Computed values

## Au4Ba3Cu2 (0 1 0) (space group #12), 6.9 Å slab
DFT (r2SCAN) results
mean distance to the closest neighbouring atom: 2.793 Å
film thickness measured between the outermost atomic centers: 4.543 Å
shortest interatomic distance: 2.518 Å

## Sr3VSi2O8 (space group P-3m1)
DFT (r2SCAN) results
lattice parameter a: 5.465 Å
lattice parameter c: 6.978 Å

## NbS2Se2W (space group #12)
rVV10 results
lowest optical phonon frequency at Γ (imaginary shown as negative): 17.54 cm-1

## K4InBr5 (space group I4/m), (001) surface, 9.8 Å film
MACE-MPA-0 (machine-learned potential) results
surface energy γ: 0.09 J/m²